Simulation summary

Calculations on a neutral N vacancy in GaAl3N4 (space group P-43m) (32-atom cell) with PBEsol yield a mean outward shift of the defect site's first shell of neighbours of -0.026 Å and a largest shift of a host atom of 0.059 Å.

Calculations on the (1 1 0) ordered Ge0.5Si0.5O2 surface (space group C2221) (15.0 Å thick film) with revTPSS yield a computed smallest direct gap of 4.511 eV.

Calculations on ordered W0.5Mo0.5O3 (space group Pm) with rev-vdW-DF2 (remark: doubtful) yield a hole mass (harmonic mean over directions) of 1.763 m_e.

Calculations on Hg3AuO2 (space group Pmma) with LDA yield a density of states within about 0.4 eV of the Fermi level of 0.341 states/eV per atom.